DFT results

formula  symmetry  system  theory  remark  result
Ni2TlS2  -  slab cut parallel to the (101) plane, about 7 Å thick, with Te for the outermost S  PBEsol  -  D(E) averaged from about 0.2 eV below to about 0.2 eV above E_F 1.015 states/eV per atom
EuMnCoAs2  No. 119  -  r2SCAN  doubtful  D(E) averaged from about 0.2 eV below to about 0.2 eV above E_F 0.731 states/eV per atom; spin polarization near E_F 0.92 %
NiAs-type BiNi  -  (10-10)-oriented surface, 14.2 Å film  PW91  -  D(E) averaged from about 0.2 eV below to about 0.2 eV above E_F 0.719 states/eV per atom
NbH  No. 139  (001)-oriented surface, 11.8 Å film  WC  -  D(E) averaged from about 0.2 eV below to about 0.2 eV above E_F 0.853 states/eV per atom
Ni3Sn  P63/mmc  (0001) surface, 8.5 Å film  PBE  doubtful  D(E) averaged from about 0.2 eV below to about 0.2 eV above E_F 0.951 states/eV per atom
HfTiN  No. 65  (010)-oriented surface, 11.2 Å film  PBEsol  -  D(E) averaged from about 0.2 eV below to about 0.2 eV above E_F 0.823 states/eV per atom
Co2NiSi6  I4/mmm  (100) surface, 3.8 Å film  r2SCAN  -  D(E) averaged from about 0.2 eV below to about 0.2 eV above E_F 0.429 states/eV per atom
WRu3  No. 194  (0001)-oriented surface, 8.6 Å film  WC  -  D(E) averaged from about 0.2 eV below to about 0.2 eV above E_F 1.022 states/eV per atom
Nb2CN  No. 166  -  LDA  -  D(E) averaged from about 0.2 eV below to about 0.2 eV above E_F 0.319 states/eV per atom; mean carrier speed at the Fermi energy 7.264 10⁵ m/s
RuRhAl2  No. 123  (110)-oriented surface, 8.4 Å film  PW91  -  D(E) averaged from about 0.2 eV below to about 0.2 eV above E_F 0.609 states/eV per atom
Ni2InSb  Pmn21  (100) surface, 7.6 Å film  PBEsol  -  D(E) averaged from about 0.2 eV below to about 0.2 eV above E_F 0.542 states/eV per atom
NbReSi4  No. 12  (100)-oriented surface, 15.9 Å film  PBE  -  D(E) averaged from about 0.2 eV below to about 0.2 eV above E_F 0.399 states/eV per atom
rock-salt TiC  -  (001)-oriented surface, 8.6 Å film  PBEsol  -  D(E) averaged from about 0.2 eV below to about 0.2 eV above E_F 0.180 states/eV per atom
NiFe  No. 166  (10-10)-oriented surface, 5.7 Å film  r2SCAN  -  D(E) averaged from about 0.2 eV below to about 0.2 eV above E_F 0.886 states/eV per atom; spin polarization near E_F -69.36 %; maximum site-projected spin moment 3.068 μ_B
AgCl  -  slab cut parallel to the (110) plane, about 10 Å thick, with Au for the outermost Ag  WC  doubtful  D(E) averaged from about 0.2 eV below to about 0.2 eV above E_F 0.157 states/eV per atom
ordered W0.25Mo0.75  No. 123  -  PBE  -  D(E) averaged from about 0.2 eV below to about 0.2 eV above E_F 0.520 states/eV per atom; mean carrier speed at the Fermi energy 4.705 10⁵ m/s
FeCo4  No. 71  (001)-oriented surface, 6.3 Å film  PBE  -  D(E) averaged from about 0.2 eV below to about 0.2 eV above E_F 1.103 states/eV per atom; spin polarization near E_F -72.37 %; maximum site-projected spin moment 2.684 μ_B
Na6ZnGe2  No. 12  (010)-oriented surface, 5.2 Å film  vdW-DF  -  D(E) averaged from about 0.2 eV below to about 0.2 eV above E_F 0.216 states/eV per atom
PtPdSi2  No. 26  -  LDA  -  D(E) averaged from about 0.2 eV below to about 0.2 eV above E_F 0.248 states/eV per atom; G_H 78.01 GPa; Young's modulus (Voigt–Reuss–Hill average) 206.1 GPa
CSi3  No. 156  (11-20)-oriented surface, 5.1 Å film  PBE  -  D(E) averaged from about 0.2 eV below to about 0.2 eV above E_F 0.477 states/eV per atom
Nb2WMo2  No. 12  (110)-oriented surface, 8.5 Å film  PBEsol  -  D(E) averaged from about 0.2 eV below to about 0.2 eV above E_F 0.821 states/eV per atom
GaSnTe2  No. 123  (110)-oriented surface, 6.1 Å film  PBEsol  -  D(E) averaged from about 0.2 eV below to about 0.2 eV above E_F 0.475 states/eV per atom
LiFeSSe  No. 156  (11-20)-oriented surface, 3.5 Å film  LDA  doubtful  D(E) averaged from about 0.2 eV below to about 0.2 eV above E_F 1.273 states/eV per atom
CoPtSi4  No. 166  (11-20)-oriented surface, 3.9 Å film  PBE  -  D(E) averaged from about 0.2 eV below to about 0.2 eV above E_F 0.433 states/eV per atom